* cubic Cu2MgMn3O8 (space group P4_332): r2SCAN+rVV10 density 5.30 g/cm³, energy above competing phases -22 meV/atom, cohesive energy 5.02 eV/atom